First-principles data

crystal	space group	case	method	remark	defect formation energy [eV]
GaAs	No. 164	neutral arsenic on the gallium site, 36-atom cell, As-rich	GGA-PBE	-	0.34
Ag2GeWSe6	No. 146	neutral silver-site vacancy (site 2 of 2), 30-atom cell, from the pure elements	GGA-PBE	doubtful: it includes the strain energy of another functional's geometry	0.32
ZnCd2Hg3S3Te3	No. 8	neutral tellurium on the mercury site (site 2 of 2), 36-atom cell, from the pure elements	PET-OMat-S (machine-learned potential)	-	1.37
Cr3Si	Pm-3n	neutral Si vacancy, 32-atom cell, Si-rich	GGA-PBEsol	-	4.18
HfGeO4	No. 65	neutral interstitial oxygen, 24-atom cell, from the pure elements	MACE-MPA-0 (machine-learned potential)	-	1.52
MgInAlO4	No. 160	neutral copper in an interstitial position, 28-atom cell, from the pure elements	GGA-PBEsol	doubtful: it includes the strain energy of another functional's geometry	3.87
Sn3GeO8	No. 65	neutral hydrogen in an interstitial position, 24-atom cell, from the pure elements	GGA-PBEsol	-	0.53
InGaAl2N4	No. 6	neutral aluminum-site vacancy (site 2 of 2), 32-atom cell, from the pure elements	PET-OMat-S (machine-learned potential)	-	8.74
Ge2SeTe	No. 8	neutral selenium on the tellurium site (site 1 of 3), 36-atom cell, from the pure elements	DFT-LDA	doubtful: it includes the strain energy of another functional's geometry	-0.22
PbCdTe2	No. 166	neutral lead on the tellurium site, 28-atom cell, from the pure elements	DFT-LDA	-	1.45
Ge2N2O	No. 8	neutral germanium-site vacancy, 30-atom cell, from the pure elements	revPBE+D3(BJ)	doubtful: it includes the strain energy of another functional's geometry	8.95
HfSn2GeO8	Cmm2	neutral Hf-on-Sn antisite (site 2 of 2), 24-atom cell, from the pure elements	MACE-MPA-0 (machine-learned potential)	-	-5.41